We ran r²SCAN on Nb₃SbO₁₀ in Cm (remark: doubtful: it includes the strain energy of another functional's geometry) and found that its enthalpy of mixing ΔH_mix from the Cmcm end members Sb₂O₅ and Nb₂O₅ is 14.93 meV atom⁻¹.

When NbSbO₅ in Cmc2₁ is calculated with GGA-PBE (remark: doubtful: it includes the strain energy of another functional's geometry), the enthalpy of mixing ΔH_mix from the Cmcm end members Sb₂O₅ and Nb₂O₅ is 16.07 meV atom⁻¹.